Computed values

compound; space group; functional; result
orthorhombic La2RhAuCd4; Amm2, no. 38; DFT-r2SCAN; "bare Drude plasma energy 3.27 eV; minimum Drude plasma frequency over polarization directions 2.21 eV; lowest plasmon excitation energy 9.03 eV; solar absorptivity of the opaque material 44 %; daylight transmittance of a 10 nm film 20 %; width of the hyperbolic frequency range 0.00 eV"
tetragonal Zr4IrPd; P4/mcc, no. 124; DFT-r2SCAN; "bare Drude plasma energy 2.48 eV; minimum Drude plasma frequency over polarization directions 2.33 eV; lowest plasmon excitation energy 9.07 eV; −ε′/ε″ (633 nm) 0.24; solar absorptivity of the opaque material 37 %; daylight transmittance of a 10 nm film 23 %"
hexagonal Ir2PtZn6; P6/mmm, no. 191; DFT-r2SCAN; "bare Drude plasma energy 5.65 eV; minimum Drude plasma frequency over polarization directions 5.21 eV; lowest plasmon excitation energy 14.84 eV; −ε′/ε″ (633 nm) 0.54; solar absorptivity of the opaque material 39 %; daylight transmittance of a 10 nm film 39 %"
orthorhombic Sc3S4; Cmmm, no. 65; DFT-r2SCAN; "bare Drude plasma energy 3.66 eV; minimum Drude plasma frequency over polarization directions 3.29 eV; lowest plasmon excitation energy 1.39 eV; interband absorption onset energy 2.65 eV; width of the transparency window above the plasmon 1.26 eV; solar absorptivity of the opaque material 66 %"
BaAu6Ge3; R3; DFT-r2SCAN; "bare Drude plasma energy 3.53 eV; lowest plasmon excitation energy 11.00 eV; −ε′/ε″ (633 nm) 0.09; solar absorptivity of the opaque material 39 %; daylight transmittance of a 10 nm film 23 %; width of the hyperbolic frequency range 0.00 eV"
monoclinic Y2ScIr2; C2/m, no. 12; DFT-r2SCAN; "bare Drude plasma energy 2.16 eV; minimum Drude plasma frequency over polarization directions 1.74 eV; lowest plasmon excitation energy 11.82 eV; solar absorptivity of the opaque material 46 %; daylight transmittance of a 10 nm film 24 %; width of the hyperbolic frequency range 0.00 eV"
monoclinic MgZr3P4; P2/c, no. 13; DFT-r2SCAN; "bare Drude plasma energy 3.93 eV; minimum Drude plasma frequency over polarization directions 3.60 eV; lowest plasmon excitation energy 18.43 eV; solar absorptivity of the opaque material 53 %; daylight transmittance of a 10 nm film 36 %; width of the hyperbolic frequency range 0.00 eV"
Y2Pd4AlSi3; P-4m2; DFT-r2SCAN; "bare Drude plasma energy 4.88 eV; minimum Drude plasma frequency over polarization directions 3.83 eV; lowest plasmon excitation energy 16.62 eV; −ε′/ε″ (633 nm) 0.43; solar absorptivity of the opaque material 38 %; daylight transmittance of a 10 nm film 41 %"